First-principles data

1. Sr3IrO6 [P21/c]: DFT-r2SCAN largest atomic moment 1.19 μB, magnetisation 0.00 T, lead of parallel spins over the best other order -28 meV per magnetic atom
2. Ga₄SnTe₉ [P4, No. 75], temperature: 600, bands: hse06, carriers: electrons, doping: 19: phonons at Γ and the response to a field (r2SCAN+rVV10) static permittivity, as AMSET was given it 23.6, polar phonon's effective energy 17 meV
3. Ta₃B₂N [Cmmm, No. 65]: DFT-r2SCAN formation energy -0.87 eV per atom
4. Ca₃SnTe₄ [Pm3̄m, No. 221]: DFT-r2SCAN electronic permittivity 12.91